{"compound": "Sr3Au2Sn3Pb", "space_group": "P1", "system": "50% unlike-species pairs, P1 ordering", "method": "HSEsol", "average DOS within approximately ±0.4 eV of the Fermi level [states/eV per atom]": 0.323}
{"compound": "W2Co3Ag3", "space_group": "Amm2", "system": "at 2.5 GPa", "method": "MS2", "average DOS within approximately ±0.2 eV of the Fermi level [states/eV per atom]": 0.982}
{"compound": "Ni3AuSn2Sb", "space_group": "Cm", "method": "PBEsol", "average DOS within approximately ±0.2 eV of the Fermi level [states/eV per atom]": 0.475}
{"compound": "RbIrS2", "space_group": "P-3m1", "method": "LDA", "volume [Å3/atom]": 20.4}
{"compound": "FeAuSb4", "space_group": "P2/m", "system": "(001)-plane biaxial strain: +3%", "method": "SCAN", "average DOS within approximately ±0.2 eV of the Fermi level [states/eV per atom]": 0.547}
{"compound": "Zr2Hf2PtSe10", "space_group": "P3m1", "method": "r2SCAN", "remark": "doubtful: it includes the strain energy of another functional's geometry", "formation enthalpy [eV/atom]": -1.35}
{"compound": "Ti7Te", "space_group": "Fm-3m", "method": "r2SCAN", "volume [Å3/atom]": 17.5}
{"compound": "Pb2TiRuO6", "space_group": "P4/mmm", "method": "PBEsol", "remark": "doubtful", "formation enthalpy [eV/atom]": -1.73}
{"compound": "uranyl chloride (UO2Cl2)", "space_group": "R-3m", "method": "rVV10", "remark": "doubtful", "electron band mass [m_e]": 8.93}
{"compound": "TlSeS", "space_group": "P21/c", "system": "at 1.5 GPa", "method": "rev-vdW-DF2", "volume [Å3/atom]": 26.2}
{"compound": "CrRh6Ag", "space_group": "P4/mmm", "method": "WC", "magnetic moment [μB per atom]": 0.06}
{"compound": "Ga4Al2As3Bi3", "space_group": "P3m1", "system": "sheared by +1.8% between the [11-20] and [0001] axes", "method": "r2SCAN", "calculated band gap [eV]": 0.00}